DFT results

When monoclinic β-Ga2O3 (C2/m) with 1.67% of the Ga atoms replaced by Ge (6.3×10²⁰ cm⁻³) (neutral dopants periodically arranged on Cs sites with 4-fold oxygen coordination, undoped lattice constants from r2SCAN, SOC omitted) is calculated with TASK on r²SCAN geometries (remark: not checked against measurements; another form is close in energy, and other methods may prefer it), the electron–dopant scattering potential (rms matrix element × cell volume) for states 0.56 Å⁻¹ apart and 0.92 eV from the band edge is 92 eV Å³.
When a threefold-coordinated As with a dangling bond, bonded to one As, one Ga and one In, near the interface of Al2O3 on the As-terminated In0.5Ga0.5As(001) surface (1.4 Å into the In0.5Ga0.5As from interface 2, the lower As-terminated (001) face of In0.5Ga0.5As against Al2O3, total charge 0, reaction: among the atoms of As• + HF, a step that breaks As-H and forms As-H) is calculated with r²SCAN+rVV10 (remark: one path at one site in one model; the products have a lower arrangement; not checked against measurements), the reaction energy (negative = exothermic) is -0.10 eV.
When the reaction [C5H7O2]* + Ru(chd)(CO)3 → [C5H7O2]Ru(chd)(CO)2* + CO (Ru(chd)(CO)3 = tricarbonyl(1,3-cyclohexadiene)ruthenium) at a full inhibitor layer of acetylacetone (enol) (bound by Hacac + NH2* → C5H7O2* + NH3; 3.4 per nm²), less one molecule per cell, on amorphous Si3N4, surface groups: 4.3 NH2/nm² + 4.3 NH/nm² (10 Pa gas pressure, 1.16 nm² cell) is calculated with transition-state theory on ωB97M-V//r²SCAN+rVV10 (remark: not checked against measurements; a lower path may exist; from a constrained structure, not a true saddle; its edge-sharing tetrahedra may be unusually reactive; one patch of a glass that a learned potential made; the slab has a lower form; with estimated vibrations), the Arrhenius activation energy for reaction from the adsorbed state (250 °C) is 1.90 eV, the log10(k/s⁻¹) from the adsorbed state at 250 °C is -4.8, the log10(k_rev/s⁻¹) at 250 °C is 7.0 and the log10 of the reactive sticking probability at 250 °C is -15.6.
When the gas-phase reaction SbMe2(OMe) → SbMe2 + OMe is calculated with ωB97M(2)//PBE0-D3(BJ) (remark: not checked against measurements), the bond dissociation enthalpy, ΔH_298 is 295.5 kJ/mol.
When CN adsorbed on Al/Ni-terminated NiAl(110) precovered with 6.4 CN per nm² (slab cell with a surface area of 0.94 nm²) is calculated with rev-vdW-DF2 (remark: the layer rearranges into a higher form than its reference, and a lower one may exist), the d_min(C–Al), adsorbate C to surface Al is 1.97 Å, the d_min(C–Ni), adsorbate C to surface Ni is 2.09 Å, the d_min(N–Al), adsorbate N to surface Al is 1.93 Å, the d_min(N–Ni), adsorbate N to surface Ni is 2.19 Å and the C–N bond length in the adsorbate is 1.23 Å.
When Ru replacing Ir at the coherent twin interface with (111) twin plane in Ir (iridium) (space group Fm-3m) is calculated with DFT-r2SCAN (remark: this method missed its lab check), the Δγ per 1% of sites (dilute random solution estimate) is -3.0 mJ/m².
When ZrBr4 (space group P2/c) is calculated with rev-vdW-DF2 (remark: has imaginary modes), the ω_max (no LO–TO splitting) is 285 1/cm, the zero-point energy is 0.022 eV per atom and the S_vib at 298 K per mole of formula units is 228.2 J/(mol K).
When the product complex of the gas-phase reaction Si(CH3)2(N(CH3)2)2 + Si(O)(OSiH3)3 → Si(CH3)2(N(CH3)2)(N(CH2)(CH3)) + Si(OH)(OSiH3)3 (doublet; second reactant: a molecular model of a non-bridging oxygen, which is an Si-O radical; surface modeled: silica) is calculated with ωB97X-D3(BJ), the interatomic distance R(C-H) for the bond cleaved during the reaction is 2.44 Å, the Mayer bond order (MBO) of the C–H bond cleaved during the reaction is 0.00, the r_O–H (bond formed during the reaction) is 0.98 Å and the Mayer bond order (MBO) of the O–H bond created during the reaction is 0.88.